First-principles data

| crystal | system | method | remark | result |
|---|---|---|---|---|
| adlayer of CoCp on Co(0001) | simulation cell of 0.85 nm² in the surface plane | r2SCAN+rVV10//rev-vdW-DF2 | not checked against measurements; lies above a mixture of thinner and denser layers in rev-vdW-DF2; its magnetic state may differ from rev-vdW-DF2's | mean formation energy per adsorbate (2.4 per nm², against Co(s), CH4(g) and H2(g)) 5.88 eV |
| Br/Rh(111) adlayer system with atomic Br | simulation cell of 1.01 nm² in the surface plane | rev-vdW-DF2 | - | mean formation energy per adsorbate (8.9 per nm², against Br2(g)) -1.60 eV; mean formation energy per adsorbate (10.9 per nm², against Br2(g)) -1.22 eV; mean formation energy per adsorbate (11.9 per nm², against Br2(g)) -1.09 eV |
| γ-TiAl(110) (Al termination) with a N(CH3)2 adlayer | simulation cell of 1.37 nm² in the surface plane | optB88-vdW//rev-vdW-DF2 | not checked against measurements; the surface itself rearranges; at best metastable in rev-vdW-DF2; may be far too high, as forms that rebuild the surface were set aside | mean formation energy per adsorbate (7.3 per nm², against CH4(g), NH3(g) and H2(g)) 1.95 eV |
| an adlayer of acac on Al-terminated RuAl(100) | 1.07 nm² cell, acac: acetylacetonate | RPBE//rev-vdW-DF2 | not checked against measurements | mean formation energy per adsorbate (0.9 per nm², against CH4(g), H2O(g) and H2(g)) 4.81 eV; mean formation energy per adsorbate (2.8 per nm², against CH4(g), H2O(g) and H2(g)) 4.78 eV; mean formation energy per adsorbate (3.7 per nm², against CH4(g), H2O(g) and H2(g)) 5.47 eV |
| P/Mo5Si3(110) adlayer system with atomic P on the Si termination | simulation cell of 1.01 nm² in the surface plane | rev-vdW-DF2 | not checked against measurements; lies above a mixture of thinner and denser layers in rev-vdW-DF2 | mean formation energy per adsorbate (9.9 per nm², against PH3(g) and H2(g)) -0.69 eV |
| adlayer of iPr-amd on Co/Si-terminated CoSi(100) | 1.56 nm² cell, iPr-amd: N,N'-diisopropylacetamidinate | optB88-vdW//rev-vdW-DF2 | not checked against measurements; a forced packing, past saturation | mean formation energy per adsorbate (2.6 per nm², against CH4(g), NH3(g) and H2(g)) 5.95 eV |
| I adlayer on the Si-terminated C54 TiSi2(111) surface | simulation cell of 1.36 nm² in the surface plane | optB88-vdW//rev-vdW-DF2 | not checked against measurements; the surface itself rearranges | mean formation energy per adsorbate (6.6 per nm², against I2(g)) -1.21 eV; mean formation energy per adsorbate (7.3 per nm², against I2(g)) -1.14 eV |
| an adlayer of Al(CH3) on Ru(0001) | 1.02 nm² cell | optB88-vdW//rev-vdW-DF2 | not checked against measurements | mean formation energy per adsorbate (1.0 per nm², against Al(s), CH4(g) and H2(g)) -1.13 eV; mean formation energy per adsorbate (5.9 per nm², against Al(s), CH4(g) and H2(g)) -1.34 eV; mean formation energy per adsorbate (6.9 per nm², against Al(s), CH4(g) and H2(g)) -1.35 eV; mean formation energy per adsorbate (8.8 per nm², against Al(s), CH4(g) and H2(g)) -1.20 eV; mean formation energy per adsorbate (9.8 per nm², against Al(s), CH4(g) and H2(g)) -1.05 eV; mean formation energy per adsorbate (11.8 per nm², against Al(s), CH4(g) and H2(g)) -0.56 eV |
| an adlayer of Al(CH3) on Ir(111) | 1.03 nm² cell | optB88-vdW//rev-vdW-DF2 | not checked against measurements | mean formation energy per adsorbate (1.0 per nm², against Al(s), CH4(g) and H2(g)) -1.73 eV; mean formation energy per adsorbate (2.9 per nm², against Al(s), CH4(g) and H2(g)) -1.76 eV; mean formation energy per adsorbate (3.9 per nm², against Al(s), CH4(g) and H2(g)) -1.78 eV; mean formation energy per adsorbate (5.8 per nm², against Al(s), CH4(g) and H2(g)) -1.76 eV; mean formation energy per adsorbate (6.8 per nm², against Al(s), CH4(g) and H2(g)) -1.75 eV; mean formation energy per adsorbate (8.7 per nm², against Al(s), CH4(g) and H2(g)) -1.56 eV |
| adsorbed I atoms on the Si-terminated PtSi(011) facet (b < a < c setting) | simulation cell of 1.58 nm² in the surface plane | r2SCAN+rVV10//rev-vdW-DF2 | not checked against measurements | mean formation energy per adsorbate (0.6 per nm², against I2(g)) -1.84 eV; mean formation energy per adsorbate (2.5 per nm², against I2(g)) -1.87 eV; mean formation energy per adsorbate (3.8 per nm², against I2(g)) -1.88 eV; mean formation energy per adsorbate (5.1 per nm², against I2(g)) -1.89 eV; mean formation energy per adsorbate (5.7 per nm², against I2(g)) -1.70 eV; mean formation energy per adsorbate (6.3 per nm², against I2(g)) -1.56 eV |
| atomic Cl adlayer on N/Ti-terminated TiN(100) | simulation cell of 1.07 nm² in the surface plane | RPBE//rev-vdW-DF2 | not checked against measurements; at best metastable in rev-vdW-DF2; a forced packing, past saturation | mean formation energy per adsorbate (12.1 per nm², against Cl2(g)) -0.98 eV |
| overlayer of CH3O on Si-terminated TiSi(210) (b < c < a setting) | simulation cell of 0.97 nm² in the surface plane | r2SCAN+rVV10//rev-vdW-DF2 | not checked against measurements; the surface itself rearranges; at best metastable in rev-vdW-DF2; may be far too high, as forms that rebuild the surface were set aside | mean formation energy per adsorbate (14.4 per nm², against CH4(g), H2O(g) and H2(g)) 1.23 eV |
| (001) facet of θ-CuAl2, Al-terminated, with adsorbed CH3O | simulation cell of 1.46 nm² in the surface plane | optB88-vdW//rev-vdW-DF2 | not checked against measurements; lies above a mixture of thinner and denser layers in rev-vdW-DF2 | mean formation energy per adsorbate (4.1 per nm², against CH4(g), H2O(g) and H2(g)) -0.49 eV; mean formation energy per adsorbate (6.8 per nm², against CH4(g), H2O(g) and H2(g)) -0.52 eV |
| CH3C overlayer on δ-Ni2Si(100) with Ni termination (Miller indices for b < a < c) | simulation cell of 1.05 nm² in the surface plane | rev-vdW-DF2 | not checked against measurements; the surface itself rearranges; lies above a mixture of thinner and denser layers in rev-vdW-DF2 | mean formation energy per adsorbate (5.7 per nm², against CH4(g) and H2(g)) 2.40 eV |
| an adlayer of atomic N on Al/Ir-terminated IrAl(110) | 1.02 nm² cell | RPBE//rev-vdW-DF2 | not checked against measurements; the surface itself rearranges; at best metastable in rev-vdW-DF2 | mean formation energy per adsorbate (13.7 per nm², against N2(g)) 1.15 eV |
| C2H5 adsorbed on Al/Sc-terminated Al3Sc(111) | simulation cell of 1.16 nm² in the surface plane | rev-vdW-DF2 | not checked against measurements | mean formation energy per adsorbate (0.9 per nm², against CH4(g) and H2(g)) 0.94 eV; mean formation energy per adsorbate (1.7 per nm², against CH4(g) and H2(g)) 0.94 eV; mean formation energy per adsorbate (3.4 per nm², against CH4(g) and H2(g)) 0.96 eV; mean formation energy per adsorbate (5.2 per nm², against CH4(g) and H2(g)) 1.11 eV; mean formation energy per adsorbate (6.0 per nm², against CH4(g) and H2(g)) 1.21 eV; mean formation energy per adsorbate (6.9 per nm², against CH4(g) and H2(g)) 1.30 eV |
| Cl/TaSi2(10-12) adlayer system with atomic Cl on the Si termination | simulation cell of 1.53 nm² in the surface plane | RPBE//rev-vdW-DF2 | not checked against measurements; the surface itself rearranges; may be far too high, as forms that rebuild the surface were set aside | mean formation energy per adsorbate (10.5 per nm², against Cl2(g)) -1.37 eV |
| F/Cu(111) adlayer system with atomic F | simulation cell of 0.9 nm² in the surface plane | optB88-vdW//rev-vdW-DF2 | - | mean formation energy per adsorbate (15.5 per nm², against F2(g)) -2.33 eV; mean formation energy per adsorbate (17.7 per nm², against F2(g)) -2.12 eV |
| layer of adsorbed CH on β-Mo2N(001) with mixed Mo/N termination | simulation cell of 1.08 nm² in the surface plane | optB88-vdW//rev-vdW-DF2 | not checked against measurements | mean formation energy per adsorbate (0.9 per nm², against CH4(g) and H2(g)) 0.38 eV; mean formation energy per adsorbate (3.7 per nm², against CH4(g) and H2(g)) 0.60 eV; mean formation energy per adsorbate (5.6 per nm², against CH4(g) and H2(g)) 0.72 eV |
| CH3O adsorbed on Ni/Si-terminated NiSi(111) | simulation cell of 1.16 nm² in the surface plane | rev-vdW-DF2 | not checked against measurements; may be far too high, as forms that rebuild the surface were set aside | mean formation energy per adsorbate (10.4 per nm², against CH4(g), H2O(g) and H2(g)) 0.45 eV |
| an adlayer of atomic C on Si-terminated HfSi(210) (axes b < c < a) | 1.07 nm² cell | rev-vdW-DF2 | not checked against measurements; the surface itself rearranges; lies above a mixture of thinner and denser layers in rev-vdW-DF2 | mean formation energy per adsorbate (9.4 per nm², against CH4(g) and H2(g)) 2.17 eV |
| an adlayer of SiCl on Si-terminated hexagonal MoSi2(10-11) | 1.07 nm² cell | r2SCAN+rVV10//rev-vdW-DF2 | not checked against measurements | mean formation energy per adsorbate (0.9 per nm², against SiH4(g), HCl(g) and H2(g)) -1.77 eV; mean formation energy per adsorbate (1.9 per nm², against SiH4(g), HCl(g) and H2(g)) -1.80 eV; mean formation energy per adsorbate (2.8 per nm², against SiH4(g), HCl(g) and H2(g)) -1.83 eV; mean formation energy per adsorbate (3.7 per nm², against SiH4(g), HCl(g) and H2(g)) -1.74 eV; mean formation energy per adsorbate (4.7 per nm², against SiH4(g), HCl(g) and H2(g)) -1.67 eV; mean formation energy per adsorbate (5.6 per nm², against SiH4(g), HCl(g) and H2(g)) -1.62 eV |
| an adlayer of atomic H on Si/Ti-terminated Ti5Si3(0001) | 1.44 nm² cell | optB88-vdW//rev-vdW-DF2 | not checked against measurements; its magnetic state may differ from rev-vdW-DF2's; the program warned about an electronic state | mean formation energy per adsorbate (20.8 per nm², against H2(g)) -0.28 eV |
| adlayer of dmap on Si-terminated NiSi2(111) | 1.54 nm² cell, dmap: 1-dimethylamino-2-propoxide | optB88-vdW//rev-vdW-DF2 | not checked against measurements | mean formation energy per adsorbate (4.6 per nm², against CH4(g), H2O(g), NH3(g) and H2(g)) 3.33 eV |
| adlayer of MeCp on Si-terminated ZrSi2(021) (axes c < a < b) | simulation cell of 1.53 nm² in the surface plane | r2SCAN+rVV10//rev-vdW-DF2 | not checked against measurements | mean formation energy per adsorbate (4.6 per nm², against CH4(g) and H2(g)) 6.95 eV |
| CH3C-covered Mo(111) | simulation cell of 1.2 nm² in the surface plane | optB88-vdW//rev-vdW-DF2 | at best metastable in rev-vdW-DF2 | mean formation energy per adsorbate (10.0 per nm², against CH4(g) and H2(g)) 1.70 eV; mean formation energy per adsorbate (10.8 per nm², against CH4(g) and H2(g)) 1.87 eV |
| surface-bound (CH3)3CN on the Si-terminated (112) plane of tetragonal-phase WSi2 | simulation cell of 1.66 nm² in the surface plane | r2SCAN+rVV10//rev-vdW-DF2 | not checked against measurements; lies above a mixture of thinner and denser layers in rev-vdW-DF2 | mean formation energy per adsorbate (3.0 per nm², against CH4(g), NH3(g) and H2(g)) 2.42 eV |
| CHC* adlayer on Sc–Si-terminated ScSi(010) (axis lengths c < a < b) | simulation cell of 1.16 nm² in the surface plane | r2SCAN+rVV10//rev-vdW-DF2 | not checked against measurements | mean formation energy per adsorbate (6.9 per nm², against CH4(g) and H2(g)) 3.75 eV |
| OH-covered Ni(111) | simulation cell of 0.85 nm² in the surface plane | optB88-vdW//rev-vdW-DF2 | not checked against measurements; the surface itself rearranges | mean formation energy per adsorbate (11.8 per nm², against H2O(g) and H2(g)) -0.12 eV |
| Br/Al3Ta(110) adlayer system with atomic Br on the Al termination | simulation cell of 1.4 nm² in the surface plane | RPBE//rev-vdW-DF2 | not checked against measurements; the surface itself rearranges; lies above a mixture of thinner and denser layers in rev-vdW-DF2 | mean formation energy per adsorbate (7.2 per nm², against Br2(g)) -1.52 eV |
| adsorbed O atoms on the Si-terminated IrSi(011) facet (b < a < c setting) | simulation cell of 1.57 nm² in the surface plane | r2SCAN+rVV10//rev-vdW-DF2 | not checked against measurements; the surface itself rearranges; at best metastable in rev-vdW-DF2; may be far too high, as forms that rebuild the surface were set aside | mean formation energy per adsorbate (12.7 per nm², against O2(g)) -2.52 eV; mean formation energy per adsorbate (13.3 per nm², against O2(g)) -2.51 eV; mean formation energy per adsorbate (15.3 per nm², against O2(g)) -2.11 eV |
| adlayer of atomic Ru on Ru/Si-terminated CsCl-type RuSi(110) | simulation cell of 0.97 nm² in the surface plane | r2SCAN+rVV10//rev-vdW-DF2 | not checked against measurements | mean formation energy per adsorbate (1.0 per nm², against Ru(s)) 1.65 eV |